DFT results

- tetragonal ordered Sr<sub>0.5</sub>Ca<sub>0.5</sub>IrSi (space group P4mm), Ni<sub>Ir</sub>, 1/8 substitution: DFT-LDA electronic density of states near the Fermi level (within about 0.4 eV) 0.501 states/eV per atom
- KTiF2Cl2 (space group P4/mmm), Ba substituting for K, 1 in 4: r²SCAN electronic density of states near the Fermi level (within about 0.4 eV) 0.273 states/eV per atom, spin polarization near the Fermi level 99.91 %, total spin magnetic moment of the cell 5 Bohr magnetons, maximum local spin moment 0.946 Bohr magnetons
- tetragonal Al1 Zn3(110) slab (space group P4/mmm), 5.9 Å thick layer: r²SCAN calculated bandgap 0.0 eV
- monoclinic Li1 Na1 O2 Zn1 (space group C2/m): DFT-LDA calculated min. direct gap 1.758 eV
- orthorhombic SiC (silicon carbide) (space group Amm2), (010) surface plane, 9.4 Å thick layer: r²SCAN mean distance to the closest neighbouring atom 1.776 angstrom, slab thickness d between the centres of the outermost atoms 8.738 angstrom, smallest interatomic separation 1.532 angstrom
- tetragonal Ba1 Cu1 Ge3(100) slab (space group I4mm), 6.8 Å thick layer: r²SCAN+SOC E<sub>surf</sub> 0.7 J m-2
- inverse Heusler Mn2CoGa (space group F-43m), In substituting for Mn (next to 4 Co and 4 Mn), 1 in 16: r²SCAN electronic density of states near the Fermi level (within about 0.4 eV) 0.455 states/eV per atom, spin polarization near the Fermi level -6.13 %, total spin magnetic moment of the cell 61.04 Bohr magnetons, maximum local spin moment 3.690 Bohr magnetons
- tetragonal Cu1 Ga1 Pt2(100) slab (space group I4/mmm), 7.9 Å thick layer: MS-PBEl electronic density of states near the Fermi level (within about 0.2 eV) 0.441 states/eV per atom
- Sr3Zn6Ga3PbGe2 (space group Fmm2): MS-PBEl (remark: doubtful: it includes the strain energy of another functional's geometry) formation energy from the elements -0.4 eV atom⁻¹
- ThCr2Si2-type LaCo<sub>2</sub>Si<sub>2</sub>: AM05 electronic density of states near the Fermi level (within about 0.4 eV) 0.799 states/eV per atom
- trigonal ordered Hf<sub>1.5</sub>Zr<sub>0.5</sub>N (space group P-3m1), Mo<sub>Zr</sub>, 1/6 substitution: r²SCAN lattice constant a 6.449 angstrom, unit-cell edge length c 5.163 angstrom, avg. dopant–NN distance (3 neighbors) 2.261 angstrom, atomic volume change ΔΩ/Ω<sub>0</sub> -1.401 %
- A15 tungsten, Zr<sub>W</sub> (12-fold site), 1/32 substitution: r²SCAN+SOC (remark: doubtful: it includes the strain energy of another functional's geometry) ΔE<sub>sub</sub> 1.4 eV